Compound & Space group & System & Theory & Nearest-neighbor Co-Se distance (charge state -2) [Å] & Co displacement from the ideal lattice site, charge state -2 [Å] \\
\hline
cristobalite-like germanium(IV) selenide & I-42d & Co-on-Ge substitution & r²SCAN+rVV10 & 2.37 & 0.01 \\